Simulation summary

Mg at the Σ5 (310)[001] symmetric tilt grain boundary in bcc Mo, 1.27 solute atoms per nm² / DFT-r2SCAN (remark: this method missed its lab check) / ΔE_seg of the lowest-energy segregation site vs. the most stable bulk Mo site (negative = favourable) -0.23 eV